Calculated properties

| Crystal | Symmetry | System | Method | Remark | Result |
|---|---|---|---|---|---|
| NdAuIn | P-62m | (11-21) surface, ending in 2 Au over 2 Nd | r2SCAN | - | work function 3.4 eV |
| Ti4RuRh3 | P4/mmm | neutral missing ruthenium atom, at the Ru-rich extreme | r2SCAN | - | unrelaxed formation energy 2.34 eV; change of net moment 0.0 μB |
| stannite-type Ag2ZnSnS4 | - | zinc-on-silver antisite | r2SCAN with HSE06 band edges | further charges may be stable | unpaired electrons (charge +1) 0.00; unpaired electrons (charge 0) 1 |
| CsErS2 | P6_3/mmc | cesium vacancy migration, ion charge: 1, path: the easiest | r2SCAN+rVV10 on a learned potential's paths | - | migration barrier 0.53 eV |